First-principles data

* cubic cadmium fluoride, at the lattice parameters of CaF2: WC hole conductivity effective mass (directional harmonic mean) 2.721 m_0
* carobbiite (potassium fluoride), under 10 GPa pressure: DFT-HSE06 calculated bandgap 9.52 eV; vs experiment: KF (Fm-3m) at ambient pressure: band gap 10.8 eV
* Ga (Cmce), +1% uniaxial strain along [100], other dimensions held: revPBE+D3(BJ) electronic density of states near the Fermi level (within about 0.2 eV) 0.217 states/eV per atom, average Fermi velocity 7.912 10⁵ m/s, uniaxial stress σ (positive in tension) 0.691 GPa
* KO3Br (R3m), biaxially strained by +1.2% in the (0001) plane: DFT-PBEsol (remark: without LO-TO splitting) ω_max(Γ) 769 1/cm
* Mg2Si (magnesium silicide) (Fm-3m), +3% uniaxial deformation along [111], cell otherwise fixed: DFT-PBEsol (remark: doubtful: the gap is so narrow that the bands may be crossed or inverted) calculated bandgap 0.04 eV; vs experiment: unstrained Mg2Si (antifluorite, Fm-3m): band gap 0.77 eV (0 K)
* alpha-NbPd3: DFT-r2SCAN electronic density of states near the Fermi level (within about 0.2 eV) 0.451 states/eV per atom, average Fermi velocity 4.751 10⁵ m/s, Drude plasma energy ħω_p averaged over directions 4.511 eV, basal-plane Drude plasma energy ħω_p 4.897 eV, ħω_p,c 3.617 eV, orientation-averaged ρλ product 13.53 10⁻¹⁶ Ω m²
* rhombohedral barium titanate, +1.5% axial strain in the [0001] direction: DFT-r2SCAN (remark: doubtful) hole conductivity effective mass (directional harmonic mean) 1.235 m_0
* CdZn2S3 (I-4m2): rev-vdW-DF2 V/N 21.9 Å^3/atom